Within r²SCAN, Sn4Ni3 in C2/m (Ni3Sn4-type structure, axes b < c < a, β = 105°, in shear on (100) along [010], other stresses relaxed) is found to have an interatomic distance of the most elongated Ni-Sn neighbor pair at 17.5% applied shear strain of 2.819 Å, an interatomic distance of the most elongated Ni-Sn neighbor pair at 21% applied shear strain of 2.876 Å, an interatomic distance of the most elongated Ni-Sn neighbor pair at 24.5% applied shear strain of 2.941 Å, an interatomic distance of the most elongated Ni-Sn neighbor pair at 26.2% applied shear strain of 2.978 Å and an interatomic distance of the most elongated Ni-Sn neighbor pair at 28% applied shear strain of 3.234 Å.